First-principles data

P42/mnm GeO2(100) on P42/mnm SnO2(110) was studied in r2SCAN+rVV10, where its ideal work of separation (W$_{sep}$) equals 1.21 J m⁻², its minimum interfacial distance equals 1.81 Å and its interface dipole equals 0.602 eV. Pnnm InS(010) on Pnma BaBr2(101) was studied in r2SCAN+rVV10, where its ideal work of separation (W$_{sep}$) equals 0.494 J m⁻², its minimum interfacial distance equals 2.62 Å and its interface dipole equals 0.231 eV. the TaTe$_{4}$(100) (P4/mcc)/MoP(0001) (P$\bar{6}$m2) interface, coincidence cell 3 was studied in r2SCAN+rVV10, where its ideal work of separation (W$_{sep}$) equals 2.60 J m⁻², its minimum interfacial distance equals 2.62 Å and its ΔΦ (TaTe$_{4}$ relative to MoP) equals 0.599 eV. the Pt$_{2}$Si$_{3}$(10$\bar{1}$0) (P6$_{3}$/mmc)/WC(10$\bar{1}$0) (P$\bar{6}$m2) interface was studied in r2SCAN+rVV10, where its ideal work of separation (W$_{sep}$) equals 3.04 J m⁻², its minimum interfacial distance equals 1.82 Å and its ΔΦ (Pt$_{2}$Si$_{3}$ relative to WC) equals -0.466 eV.